First-principles data

Ru₂RhAl₃(10-10) slab in #164, film thickness 7.3 Å by HSE12s => theoretical bandgap 0.00 eV
Zr₂Ti₂Cr₃N₇ in #160, substitutional C impurity at the N site (C_N) (site 1 of 7), 14.3% C-doped by DFT-PBEsol => density of states N(E) averaged over approximately EF ± 0.4 eV 0.457 states/eV per atom, DOS spin polarization near EF 14.80 %, net spin magnetization integrated over the cell 5.825 Bohr magnetons, maximum spin magnetic moment on a single atom 2.100 Bohr magnetons
Ag₂In₂Se₃Te in #5, substitutional Ga impurity at the In site (Ga_In), substitution level 1/8 by DFT (r2SCAN) => cell parameter a 13.46 Å, lattice constant b 6.190 Å, c-axis lattice parameter 6.265 Å, average distance from the dopant site to its 4 nearest neighbors 2.491 Å, relative change in volume per atom -1.375 %
Li₂CaBr₄(110) slab in #12, film thickness 8.1 Å by DFT-PBEsol => valence band maximum below the vacuum level 7.06 eV
α2-trititanium aluminide(10-10) slab, film thickness 19.7 Å by rVV10 => work function 3.70 eV
rock-salt zinc oxide(110) slab, film thickness 9.1 Å by DFT-PBEsol => specific surface energy 1.60 J m-2
Sr3Co2O4Cl2, (101) film, about 8 Å thick, with Ni for the outermost Co by hybrid DFT (HSE06) (remark: doubtful: the run may have ended in a false, metastable or unconverged electronic or spin state) => density of states N(E) averaged over approximately EF ± 0.2 eV 0.073 states/eV per atom, DOS spin polarization near EF -8.34 %, maximum spin magnetic moment on a single atom 2.390 Bohr magnetons
AlGa₃S₄I₄ in #8 by HSE06+D3(BJ) (remark: doubtful) => average electron effective mass 0.39 m_e
B₂NP in #31 by HISS (remark: doubtful) => average electron effective mass 0.36 m_e
V₅Se₄(110) slab in #87, film thickness 19.5 Å by hybrid DFT (HSE06) (remark: doubtful: it includes the strain energy of another functional's geometry) => specific surface energy 0.43 J m-2
NiAgCu₅ in #107, neutral Cu vacancy (V_Cu) (site 4 of 5), simulation box of 35 atoms by vdW-DF3-opt1 => density of states N(E) averaged over approximately EF ± 0.4 eV 0.574 states/eV per atom
Pb₂ZrNbO₆ in #160, substitutional Ga impurity at the Pb site (Ga_Pb) (site 1 of 2), substitution level 1/8 by SevenNet-l3i5 (machine-learned potential) => substitutional energy -0.63 eV
Y₂IrNi₃As₄ in #115, substitutional Pb impurity at the As site (Pb_As) (site 1 of 3), substitution level 1/16 by DFT-PBEsol => density of states N(E) averaged over approximately EF ± 0.4 eV 0.513 states/eV per atom
Ba₂OsInO₆ in #225, substitutional K impurity at the Ba site (K_Ba), substitution level 1/6 by GAM (remark: not the ground state) => net spin magnetization integrated over the cell 7.999 Bohr magnetons, maximum spin magnetic moment on a single atom 1.849 Bohr magnetons
BaTaSe3 in P63/mmc, Sr substituting for Ba, 1 in 6 by PET-OMat-S (machine-learned potential) => substitutional energy 0.42 eV
La₂Pd₆In(10-11) slab in #164, film thickness 7.7 Å by SG4 (remark: doubtful: it includes the strain energy of another functional's geometry) => specific surface energy 1.17 J m-2
Mo2S3Te in C2/m, sheet, 3 layers by rVV10 (remark: doubtful) => valence band maximum below the vacuum level 4.51 eV
ordered Ta₀.₅Nb₀.₅P in #7, substitutional O impurity at the P site (O_P) (next to 1 Nb and 5 Ta), substitution level 1/16 by DFT (r2SCAN) => cell parameter a 4.684 Å, lattice constant b 9.362 Å, c-axis lattice parameter 6.152 Å, average distance from the dopant site to its 6 nearest neighbors 2.464 Å, relative change in volume per atom -1.621 %
ZrTiMoPd in #216 by r2SCAN+SOC (remark: doubtful: it includes the strain energy of another functional's geometry) => E_form -0.35 eV per atom
TlInTiF6 in Cm, (010) surface, 6.0 Å film by DFT (r2SCAN) => specific surface energy 0.12 J m-2
Ca2Rh3CuSb4 in P-4m2 by DFT (r2SCAN) => cell parameter a 4.523 Å, c-axis lattice parameter 10.47 Å
In₂Te in #164, neutral In-on-Te antisite defect (In_Te), 54-atom cell, In-rich growth conditions by r2SCAN+SOC (remark: doubtful: it includes the strain energy of another functional's geometry) => defect formation enthalpy ΔHf 0.39 eV
ordered Sn₀.₁₈₇₅Ge₀.₀₆₂₅Si₀.₇₅ in #8, substitutional In impurity at the Sn site (In_Sn) (next to 3 Si and 1 Sn), substitution level 1/9 by DFT (r2SCAN) => substitutional energy 0.15 eV
Y₂MnPt₃Al₄ in #115, neutral Mn-on-Pt antisite defect (Mn_Pt) (4-fold site), relative to the pure elements, supercell of 30 atoms by hybrid DFT (HSE06) (remark: doubtful: it includes the strain energy of another functional's geometry) => defect formation enthalpy ΔHf 2.68 eV